First-principles data

LAK with a full core hole on r2SCAN geometries gives an O atom (neighbours Ga at 1.80 Å (which has 4 O), Zn at 2.02 Å (4 O), Zn at 2.02 Å (5 O)) in a-Ga-Zn-O (cation ratio Ga:Zn = 1:2) (pristine, quenched model 2, 1 eV broadening, energies calibrated against the measured ZnO peak) (remark: not checked against measurements; a learned potential made the glass) an O K-edge absorption intensity at the top of peak 1 of 3 (as a cross section) of 1.36 Mb, an O K-edge absorption cross section at the 2nd of 3 peaks of 0.93 Mb and an absolute height of the 3rd of 3 oxygen K-edge absorption peaks of 0.43 Mb.